DFT results

Y2RuFe3 in P63/mmc by DFT-LDA -> density of states within about 0.4 eV of the Fermi level 1.134 states/eV per atom, spin polarisation near the Fermi level -18.81 %, largest spin moment on one atom 1.493 μB
Ir3Co5 in I4/mmm, Cu substituting for Co (next to 8 Co and 4 Ir), 1 in 20 by DFT (PBEsol) -> density of states within about 0.4 eV of the Fermi level 1.359 states/eV per atom, spin polarisation near the Fermi level -12.36 %, largest spin moment on one atom 1.715 μB
TiCrAl6 in P4/mmm by BLYP -> density of states within about 0.4 eV of the Fermi level 0.505 states/eV per atom, spin polarisation near the Fermi level -0.86 %, largest spin moment on one atom 1.919 μB
Mg2C in P-3m1 by DFT (PBEsol) -> density of states within about 0.4 eV of the Fermi level 0.314 states/eV per atom
Mg2Hf2SbAs in Cmcm by r2SCAN meta-GGA -> density of states within about 0.4 eV of the Fermi level 0.403 states/eV per atom, shear modulus (Hill average) 44.14 GPa, Young's modulus (Hill average) 111.8 GPa, energy of mixing from MgHfSb and MgHfAs in the I4/mmm structure 20.56 meV/atom, Poisson's ratio (Hill average) 0.267, longitudinal speed of sound in a polycrystal 4.236 km/s
Ba8RhPtAg2 in P2/m by MVS -> density of states within about 0.4 eV of the Fermi level 0.658 states/eV per atom
CrPt12Sn3 in P4/mmm, Co(Pt) center (site 2 of 5), site fraction 1/24 by r2SCAN meta-GGA -> density of states within about 0.4 eV of the Fermi level 0.628 states/eV per atom, spin polarisation near the Fermi level 27.67 %, net spin moment of the cell 8.651 μB, largest spin moment on one atom 3.330 μB
PtTa2Te6 in C2/m by r2SCAN+rVV10 -> density of states within about 0.4 eV of the Fermi level 0.250 states/eV per atom
ordered TaMoSe2.5Te1.5 in P3m1, Bi(Te) center (site 1 of 3), site fraction 1/9 by mBEEF -> density of states within about 0.4 eV of the Fermi level 0.364 states/eV per atom, spin polarisation near the Fermi level -1.75 %, net spin moment of the cell 2.416 μB, largest spin moment on one atom 0.482 μB
Hf2Ni12P7 in P-6 by N12 -> density of states within about 0.4 eV of the Fermi level 0.469 states/eV per atom
Ti4AuInC2 in P-6m2 by DFT (PBEsol) -> density of states within about 0.4 eV of the Fermi level 0.591 states/eV per atom
Ba2PtPd3Ga4 in C222, Zn(Pd) center (5-fold site), site fraction 1/9 by r2SCAN meta-GGA -> density of states within about 0.4 eV of the Fermi level 0.496 states/eV per atom
CaY2In9 in P4/mmm, neutral O(i) center, supercell of 24 atoms by rMS-RPBEl -> density of states within about 0.4 eV of the Fermi level 0.411 states/eV per atom
Mg5Pd4Sn in P4/mmm, In substituting for Mg (site 3 of 3), 1 in 20 by rev-vdW-DF2 -> density of states within about 0.4 eV of the Fermi level 0.331 states/eV per atom
TaMoCo5Al in Amm2 by DFT (PBEsol) -> density of states within about 0.4 eV of the Fermi level 0.850 states/eV per atom
ScNi4Au in F-43m, neutral Au vacancy, 24-atom cell by OFR2 -> density of states within about 0.4 eV of the Fermi level 1.065 states/eV per atom
ZrTi2AgN in P4/mmm, neutral V(Ti) center, supercell of 30 atoms by r2SCAN+D3(BJ)-ATM -> density of states within about 0.4 eV of the Fermi level 0.788 states/eV per atom
TaMoCN in P3m1, B(C) center (site 2 of 2), doped with 12.5% boron by r2SCAN meta-GGA -> density of states within about 0.4 eV of the Fermi level 0.328 states/eV per atom
TiHf2NbTe8 in P1, Br(Te) center (site 8 of 8), site fraction 1/16 by rev-vdW-DF2 -> density of states within about 0.4 eV of the Fermi level 0.530 states/eV per atom
Mg2Rh3Ge2 in R-3m, neutral V(Ge) center, supercell of 28 atoms by r2SCAN-L -> density of states within about 0.4 eV of the Fermi level 0.454 states/eV per atom
SrMg5 in P6/mmm, Pb(Mg) center (6-fold site), doped with 6.67% lead by r2SCAN meta-GGA -> density of states within about 0.4 eV of the Fermi level 0.472 states/eV per atom
Ti4SnBiN2 in P-6m2, neutral V(N) center, supercell of 32 atoms by DFT-LDA -> density of states within about 0.4 eV of the Fermi level 0.683 states/eV per atom
Sc2Ir5P2 in P4/mmm, neutral Ir vacancy (14-fold site), 36-atom cell by N12 -> density of states within about 0.4 eV of the Fermi level 0.391 states/eV per atom
Hf6RuAl2 in P-62m by r2SCAN meta-GGA -> density of states within about 0.4 eV of the Fermi level 0.887 states/eV per atom